Computed values

a-La₀.₉Hf₀.₁O₁.₅₅ on top of 4H-SiC by dielectric-dependent PBE0 (remark: a learned potential made the glass) => calculated electronic band gap of the insulating layer 5.16 eV
amorphous Zr0.6Sc0.4O1.8 on 4H-SiC by dielectric-dependent PBE0 (remark: a learned potential made the glass) => calculated electronic band gap of the insulating layer 5.69 eV